compound	symmetry	case	method	remark	result
W3S4Te2	Cm	2D slab, 2 layers	r2SCAN+D3(BJ)	doubtful	ionisation energy 3.6 eV
LiSbF6 (10-10) surface	R-3	4.5 Å film	r2SCAN+D3(BJ)-ATM+SOC	-	surface energy σ 1.6 J m⁻²